Computed values

According to r2SCAN+rVV10, interstitial Mn in wurtzite CdS (P63mc) has a nearest-neighbour distance dNN of Mn (neighbour: S), charge +2 of 2.45 Å and a nearest-neighbour distance dNN of Mn (neighbour: S), charge +1 of 2.35 Å.